First-principles data

LiNiOS (R3m) (at 4 GPa) was studied in RPBE, where its calculated band gap E_g equals 0.00 eV.

Within LDA, Zn4Se3Te (P3m1) is found to have a calculated band gap E_g of 0.45 eV.

Within GGA-PBEsol, In4Ga2PAs5 (C2, no. 5) is found to have a calculated band gap E_g of 0.00 eV.

Within LDA+U, HfTi3O8 (C222) is found to have a calculated band gap E_g of 2.61 eV.

cubic perovskite CaZrO3 (at 1.5 GPa) was studied in HSE06@PBE, where its calculated band gap E_g equals 5.28 eV.

In the lab, NaCl (Fm-3m) shows a band gap of 8.5 eV (NaCl type). Within GW (G0W0 from PBE), B1 NaCl is found to have a calculated band gap E_g of 8.12 eV.

zinc gallium aluminum oxide (ZnGaAlO4) (Imma, no. 74) was studied in HSE, where its calculated band gap E_g equals 5.11 eV.

Ca2NCl (P-3m1, no. 164) was studied in GGA-PBEsol, where its calculated band gap E_g equals 2.09 eV.

Within HSE06@PBE, magnesium zinc tin oxide (MgZnSn2O6) (R3, no. 146) (biaxially strained by +1.2% in the (0001) plane) is found to have a calculated band gap E_g of 3.60 eV.

Ga3AsSb2 (P3m1, no. 156) (biaxially strained by +2% in the (0001) plane) was studied in MS2, where its calculated band gap E_g equals 0.00 eV.

Within GGA-PBE, the In-Mn-Al-Sn compound InMn2AlSn2 (P4mm, no. 99) (alternating spin-up and spin-down (001) planes) is found to have a calculated band gap E_g of 0.00 eV.

Within GGA-PBEsol, the Mn-Co-Au compound Mn2CoAu (P4/mmm, no. 123) (shear strain of +3.6% between the [110] and [001] directions) (remark: not the ground state) is found to have a calculated band gap E_g of 0.00 eV.

GeSi5C5Sn (Pm) (+1% biaxial strain in the (001) plane) was studied in r²SCAN, where its calculated band gap E_g equals 0.00 eV.

ordered GaTe0.25Se0.75 (P3m1, no. 156) (biaxially strained by -3% in the (0001) plane) was studied in GW (G0W0 from PBE), where its calculated band gap E_g equals 1.00 eV.

Within GGA-PBEsol, ZrOSe (F-43m, no. 216) is found to have a calculated band gap E_g of 0.87 eV.

gold scandium oxide (AuScO2) (P4/mmm, no. 123) was studied in r²SCAN, where its calculated band gap E_g equals 0.00 eV.